DFT results

PBEsol run on GeSiO4 in C2/m finished: shortest distance between two atoms = 1.765 Å
PBEsol run on monoclinic Pb6S5Se in C2/m finished: shortest distance between two atoms = 2.912 Å